When a shorted capacitor of polar (Pca21) Hf0.5Zr0.5O2 (001) on Ti-ended TiN(111) and under Pd(111) (8 cation planes thick, ordered alloy, rock-salt TiN and fcc Pd strained to fit the film, abrupt single-domain model, polarization counted from cubic fluorite, polarized toward the top interface, at the interface that the polarization points away from) is calculated with r2SCAN+rVV10 (remark: not checked against measurements; the top electrode is strained by up to 5.4%), the areal density of O(film)–Ti(electrode) contacts is 22.7 per nm², the smallest interatomic separation between film-side O and electrode-side Ti is 2.06 angstrom, the ⟨d⟩ of O(film)–Ti(electrode) contacts is 2.14 angstrom, the areal density of Zr(film)–Ti(electrode) contacts is 12.6 per nm², the smallest interatomic separation between film-side Zr and electrode-side Ti is 2.98 angstrom and the ⟨d⟩ of Zr(film)–Ti(electrode) contacts is 3.46 angstrom.
We ran r2SCAN+rVV10 on a shorted capacitor of polar (Pca21) HfO2 (001) between Ti-ended TiN(111) electrodes (8 cation planes thick, rock-salt TiN strained to fit the film, abrupt single-domain model, polarization counted from cubic fluorite, with 1/2 O removed and 1/2 F added for each outermost cation at its top interface, polarized toward the top interface, at the interface that the polarization points toward) (remark: not checked against measurements) and found that its areal density of O(film)–Ti(electrode) contacts is 10.2 per nm², its smallest interatomic separation between film-side O and electrode-side Ti is 2.09 angstrom, its ⟨d⟩ of O(film)–Ti(electrode) contacts is 2.17 angstrom, its areal density of F(film)–Ti(electrode) contacts is 3.8 per nm², its smallest interatomic separation between film-side F and electrode-side Ti is 2.12 angstrom and its ⟨d⟩ of F(film)–Ti(electrode) contacts is 2.14 angstrom.
We ran r2SCAN+rVV10 on a short-circuited Ti(0001)/wurtzite ZnO(0001)/Ti(0001) capacitor (8 cation planes thick, hcp Ti strained to fit the film, single domain, at the interface that the polarization points toward) (remark: not checked against measurements; an electrode reconstructed; an interface reacted; the film reconstructed here) and found that its areal density of O(film)–Ti(electrode) contacts is 51.7 per nm², its smallest interatomic separation between film-side O and electrode-side Ti is 1.96 angstrom, its ⟨d⟩ of O(film)–Ti(electrode) contacts is 2.04 angstrom, its areal density of Zn(film)–Ti(electrode) contacts is 29.6 per nm², its smallest interatomic separation between film-side Zn and electrode-side Ti is 2.71 angstrom and its ⟨d⟩ of Zn(film)–Ti(electrode) contacts is 2.93 angstrom.